| compound | method | result |
|---|---|---|
| Fm-3m Cs2TeCl6 (100) grown on P4_12_12 SiO2 (001) | r2SCAN+rVV10 | d_min (film–substrate) 2.02 Å; interface dipole potential step ΔV -2.93 eV |
| Fm-3m Pd(111) on P2/c MgWO4(010) | r2SCAN+rVV10 | d_min (film–substrate) 2.18 Å; interface dipole potential step ΔV 0.914 eV |
| P6/mmm NdGa2 (10-11) grown on F-43m CdS (110) | r2SCAN+rVV10 | d_min (film–substrate) 2.57 Å; interface dipole potential step ΔV -1.11 eV |
| P6_3/mmc Hf (0001) grown on P6_3mc GaN (11-20), lattice match 4 | r2SCAN+rVV10 | d_min (film–substrate) 2.21 Å; interface dipole potential step ΔV 0.688 eV |
| Cc Cu2GeS3 (010) grown on Fd-3m MgSc2S4 (110) | r2SCAN+rVV10 | d_min (film–substrate) 2.22 Å |
| P4_2/nmc HfO2 (001) grown on Fd-3m MgAl2O4 (100) | r2SCAN+rVV10 | d_min (film–substrate) 1.80 Å |
| Pm-3m TmAu(111) on Pa-3 RuSe2(100) | r2SCAN+rVV10 | d_min (film–substrate) 2.56 Å; interface dipole potential step ΔV -2.08 eV |
| Fm-3m Pd (100) grown on Cmcm InVO4 (011) | r2SCAN+rVV10 | d_min (film–substrate) 2.06 Å; interface dipole potential step ΔV -0.571 eV |
| Im-3m Ta (100) grown on Fm-3m KCl (100) | r2SCAN+rVV10 | d_min (film–substrate) 2.92 Å; interface dipole potential step ΔV 2.26 eV |
| P4/mmm MnPd(101) on Cmc21 Si2N2O(110) | r2SCAN+rVV10 | d_min (film–substrate) 2.04 Å; interface dipole potential step ΔV -0.380 eV |
| C2/c Cu6Sn5 (001) grown on F-43m SiC (110) | r2SCAN+rVV10 | d_min (film–substrate) 1.99 Å; interface dipole potential step ΔV -0.753 eV |
| P6_3/mmc Dy (10-10) grown on Cmcm InVO4 (011) | r2SCAN+rVV10 | d_min (film–substrate) 2.16 Å; interface dipole potential step ΔV -1.36 eV |